2H-MoTe2 (space group P63/mmc, no. 194), Y substitutional on Mo; DD-RSH-CAM (remark: this charge state isn't settled); shortest Y–Te bond length, q = -3 2.90 Å; displacement of Y from the lattice site in charge state -3 0.00 Å
rhombohedral Sb2Te3, Y substitutional on Sb; DFT-HSE06; shortest Y–Te bond length, q = 0 3.06 Å; displacement of Y from the lattice site in charge state 0 0.12 Å